{"formula": "InAlP₂", "sg": "P4̄m2, tetragonal", "case": "indium-site carbon", "xc": "DD-RSH-CAM", "remark": "a charge may not be stable; this method missed its lab check on levels", "zero-phonon transition energy for hole capture by the q = 0 defect [eV]": 1.45, "relaxation energy for hole capture in charge state 0 [eV]": 0.92, "mean phonon energy ħω for hole capture at q = 0 [meV]": 16, "Huang–Rhys factor S (lower bound, hole capture, q = 0)": 58.0, "classical barrier height E_b for nonradiative h⁺ capture at q = 0 [eV]": 0.08, "free-to-bound emission peak (radiative hole capture, initial q = 0) [eV]": 0.53}
{"formula": "GaAlSb₂", "sg": "P4̄m2, tetragonal", "case": "tantalum interstitial, ordered alloy", "xc": "r2SCAN+rVV10 with HSE06 band edges", "remark": "a lower state may be missing", "no-phonon line energy for electron trapping by the defect in charge state +2 [eV]": 0.61, "lattice reorganization energy λ (e⁻ capture, initial q = +2) [eV]": 0.10, "avg. phonon energy (e⁻ capture at q = +2) [meV]": 21, "lower bound on the Huang–Rhys factor S for electron capture in charge state +2": 4.7, "classical nonradiative multiphonon (NMP) barrier for electron capture in charge state +2 [eV]": 0.64, "emission bandwidth at 300 K for electron capture by a center of charge +2 [eV]": 0.18}
{"formula": "InAl₃As₄", "sg": "P4̄3m, cubic", "case": "indium-site palladium, ordered alloy", "xc": "r2SCAN with HSE06 band edges", "no-phonon line energy for electron trapping by the defect in charge state 0 [eV]": 1.20, "lattice reorganization energy λ (e⁻ capture, initial q = 0) [eV]": 0.17, "avg. phonon energy (e⁻ capture at q = 0) [meV]": 29, "lower bound on the Huang–Rhys factor S for electron capture in charge state 0": 6.0, "classical nonradiative multiphonon (NMP) barrier for electron capture in charge state 0 [eV]": 1.51, "emission bandwidth at 300 K for electron capture by a center of charge 0 [eV]": 0.23}
{"formula": "Mg₃CdTe₄", "sg": "P4̄3m, cubic", "case": "magnesium-site tungsten, ordered alloy", "xc": "r2SCAN+rVV10 with HSE06 band edges", "no-phonon line energy for electron trapping by the defect in charge state +2 [eV]": 1.69, "lattice reorganization energy λ (e⁻ capture, initial q = +2) [eV]": 0.30, "avg. phonon energy (e⁻ capture at q = +2) [meV]": 20, "lower bound on the Huang–Rhys factor S for electron capture in charge state +2": 15.4, "classical nonradiative multiphonon (NMP) barrier for electron capture in charge state +2 [eV]": 1.58, "emission bandwidth at 300 K for electron capture by a center of charge +2 [eV]": 0.30}